{"compound": "Ba₃Zn₂Sn₂Pb₂", "space_group": "Cm, no. 8", "method": "MACE-MPA-0 (machine-learned potential)", "V/N [Å^3/atom]": 34}
{"compound": "FeNi₉Cu₂", "space_group": "P4/mmm, no. 123", "method": "GGA-PBEsol", "V/N [Å^3/atom]": 11}
{"compound": "Ru2PtAl3", "space_group": "P4/mmm", "system": "at 10 GPa", "method": "GGA-PBEsol", "V/N [Å^3/atom]": 13}
{"compound": "Cd₄PbTe₅", "space_group": "R3̄m, no. 166", "method": "PET-OMat-S (machine-learned potential)", "V/N [Å^3/atom]": 30}